First-principles data

r2SCAN+rVV10 gives an m-HfO2 (010) slab in vacuum (P21/c, 6 cation layers) (bare) (remark: not checked against measurements; the k-mesh can miss a band edge) an ionisation energy (mean of both faces) of 8.35 eV, an electron affinity (mean of both faces) of 3.96 eV and a calculated band gap (counting any surface states) of 4.39 eV.

one-shot HSE06 on r2SCAN+rVV10 orbitals and geometries predicts that a free-standing ZrO2 slab (parent phase: polar orthorhombic Pca21, orientation: (001), cation layers: 5) (polar axis c, bare, faces named by its polarization as cut) (remark: not checked against measurements; the film left that phase as it relaxed, and what it became depends on the search; the k-mesh can miss a band edge) has an ionisation energy (polarization's positive face) of 7.74 eV, an ionisation energy (polarization's negative face) of 7.99 eV, an electron affinity (polarization's positive face) of 2.95 eV, an electron affinity (polarization's negative face) of 3.20 eV and a calculated band gap (counting any surface states) of 4.79 eV.